Calculated properties

Q: What does DFT (r2SCAN) give for Ir2NiU in P4/mmm, tetragonal?
A: The density is 18.13 g/cm³, the energy above competing phases is 6 meV/atom, the cohesive energy is 6.63 eV/atom and the states at Fermi level is 1.17 per eV per atom.

Task: estimate the DFT (r2SCAN) result for interstitial F in Pt2Te in P63/mmc (remark: sensitive to the k-mesh, with the framework broken).
Answer: binding energy of one added F atom 0.90 eV

Task: estimate the DFT (r2SCAN) result for V2SiO5 in Fddd, orthorhombic.
Answer: formation energy -2.79 eV per atom

Q: What does r2SCAN+rVV10 give for dilead trioxide in P21/c, monoclinic?
A: The density is 10.01 g/cm³, the energy above competing phases is -5 meV/atom and the cohesive energy is 4.10 eV/atom.
In the lab, it shows a density of 10.05 g/cm³ (monoclinic).

Task: estimate the DFT (r2SCAN) result for InGeO2 in R-3m.
Answer: magnetic moment 0.00 μB per atom

Q: What does DFT (PBEsol) give for the (10-11) surface plane of InTi2N MAX phase?
A: The surface energy is 1.83 J/m².

Task: estimate the DFT (r2SCAN) result for the (01-18) surface plane of Al2RhFe4 in R-3m, rhombohedral.
Answer: work function 4.12 eV

Task: estimate the the study of adsorption in HSE06+D4 (starting from r2SCAN's structures) result for the (10-14) surface plane of Zn4NaAs3 in R-3m, rhombohedral (remark: at this coverage).
Answer: adsorption energy of H by HSE06+D4 0.86 eV

Task: estimate the evGW0 from r2SCAN result for CuPt-ordered In0.5Ga0.5P.
Answer: least direct gap by evGW0 1.67 eV
When it is measured, the band gap is 1.8 eV (spontaneously ordered sample, approximate value).

Q: What does hybrid DFT (HSE06) give for Sr7CoRh8Te8O48 in P1?
A: The calculated band gap is 1.73 eV.

Task: estimate the RPBE result for the (11-20) surface of CoCu3Al6 in P3m1 (remark: on (11−20), next to Co).
Answer: barrier to splitting adsorbed H2 in RPBE 0.01 eV

Q: What does DFT (r2SCAN) give for CrB-type AlZr?
A: The volume is 19.6 Å³ per atom.